compound & space group & functional & net spin moment [μB/atom] \\
\hline
Tl$_3$AsO$_3$ & No. 160 & r2SCAN+rVV10 & 0.00 \\